DFT results

crystal & space group & case & method & result \\
\hline
La9Ta2PoO21 & C2/m & - & r2SCANh & ρ 7.10 g cm⁻³; signed distance to the hull of all other phases (positive above) 13 meV per atom \\
KCa6O6(O2) & P21/m & - & r2SCAN meta-GGA & ρ 2.97 g cm⁻³; signed distance to the hull of all other phases (positive above) 47 meV per atom; E_coh 5.12 eV/atom \\
HgGaS2Cl & Cmc21 & - & r2SCAN+rVV10 & ρ 5.17 g cm⁻³; signed distance to the hull of all other phases (positive above) 21 meV per atom; E_coh 2.97 eV/atom \\
Ta2Ir3Zn2 & I4/mmm & - & r2SCAN meta-GGA & ρ 17.00 g cm⁻³; signed distance to the hull of all other phases (positive above) 77 meV per atom; E_coh 6.22 eV/atom; density of states at the Fermi level 0.57 per eV per atom \\
InAlSi2Se4S2 & C2 & - & r2SCAN+rVV10 & ρ 4.19 g cm⁻³; signed distance to the hull of all other phases (positive above) 42 meV per atom; E_coh 4.00 eV/atom \\
CsBa4Nb5WO20 & Pmmm & - & r2SCAN meta-GGA & ρ 5.30 g cm⁻³; signed distance to the hull of all other phases (positive above) 59 meV per atom; E_coh 6.39 eV/atom \\
Sr3Mg4ON4 & P2/m & - & r2SCAN meta-GGA & ρ 4.05 g cm⁻³; signed distance to the hull of all other phases (positive above) 35 meV per atom; E_coh 4.04 eV/atom \\
Ba4Te3 & Pm-3m & - & r2SCAN+rVV10 & ρ 4.59 g cm⁻³; signed distance to the hull of all other phases (positive above) 66 meV per atom; E_coh 4.09 eV/atom; density of states at the Fermi level 0.48 per eV per atom \\
HfTa2Fe2CuInSb2 & Imm2 & - & r2SCAN meta-GGA & ρ 11.01 g cm⁻³; signed distance to the hull of all other phases (positive above) 114 meV per atom; E_coh 4.90 eV/atom \\
LiPd3O4 & Pmmm & - & r2SCAN meta-GGA & ρ 6.95 g cm⁻³; signed distance to the hull of all other phases (positive above) 28 meV per atom; E_coh 4.07 eV/atom; density of states at the Fermi level 0.24 per eV per atom \\
LaUO4 & I41/amd & - & r2SCAN meta-GGA & ρ 8.83 g cm⁻³; signed distance to the hull of all other phases (positive above) 70 meV per atom; E_coh 7.14 eV/atom \\
Cr12As24H & Pm & no spin & r2SCAN meta-GGA & ρ 7.32 g cm⁻³; E_coh 3.04 eV/atom; density of states at the Fermi level 0.383 per eV per atom \\
Ru8Al3Ge4Si3 & R-3m & - & r2SCAN meta-GGA & ρ 8.25 g cm⁻³; signed distance to the hull of all other phases (positive above) 175 meV per atom; E_coh 5.46 eV/atom; density of states at the Fermi level 0.57 per eV per atom \\
CaIr2Ge2 & I4/mmm & - & r2SCAN meta-GGA & ρ 10.56 g cm⁻³; signed distance to the hull of all other phases (positive above) -99 meV per atom; E_coh 5.55 eV/atom; density of states at the Fermi level 0.25 per eV per atom \\
nickel metavanadate (NiV2O6) & Pbam & - & r2SCAN+U & ρ 3.84 g cm⁻³; signed distance to the hull of all other phases (positive above) 22 meV per atom \\
FeAlB2As4O16 & I-4 & - & r2SCAN+U & ρ 3.32 g cm⁻³ \\